Within DFT (r2SCAN), Al3AsSe3 (R3m) is found to have a volume of 23.4 Å³/atom.
Within DFT (r2SCAN), Sr2Fe2O5 (P4/mmm) (spin-restricted) is found to have a density of states within about 0.2 eV of the Fermi level of 1.391 states/eV per atom.
BiIr2NbS8 (Pmn21) (+2% equibiaxial strain in (001)) was studied in PBE0 (remark: doubtful: the step to a band edge, which was taken from another method's bands, may not hold here), where its calculated smallest direct gap equals 1.381 eV.
Within PET-MAD-S 1.6 (machine-learned potential), In2GaN3 (Imm2) is found to have a shear modulus (Hill average) of 68.42 GPa, a Young's modulus (Hill average) of 178.4 GPa, a Poisson's ratio (Hill average) of 0.304, a Vickers hardness (empirical estimate) of 10.33 GPa, a longitudinal speed of sound in a polycrystal of 6.013 km/s and a transverse speed of sound in a polycrystal of 3.193 km/s.
Within DFT (r2SCAN), VRuSi (F-43m) is found to have a calculated band gap of 0.00 eV.
ordered Ge0.5Si0.5O2 (F-43m) was studied in DFT-PBE, where its electron effective mass equals 0.48 m_e.
Within DFT-PBE, ordered Sn0.2Si0.8C (P3m1) is found to have a volume of 11.6 Å³/atom.
NiCu2Li (P4/mmm) was studied in DFT (r2SCAN) (remark: without LO-TO splitting), where its highest zone-center phonon equals 455 cm-1.
Cs2PbSnICl5 (Pmmm) was studied in DFT-PBE, where its volume equals 39.6 Å³/atom.
Within MACE-MPA-0 (machine-learned potential), Sc2InGaO6 (R3) (R3 ordering, 12% unlike pairs) is found to have an energy relative to the R3 order with 100% unlike pairs of -7.078 meV/atom.
Within WC, tetragonal CaCl2 (at 3 GPa) is found to have a calculated smallest direct gap of 5.255 eV. Experimentally, CaCl2 (Pnnm) at ambient pressure has a band gap of 10.5 eV (single crystal, XPS and quantum yield).
Ge4SSeTe2 (Pm) (-0.5% equibiaxial strain in (010)) was studied in PET-MAD-S 1.6 (machine-learned potential), where its volume equals 25.7 Å³/atom.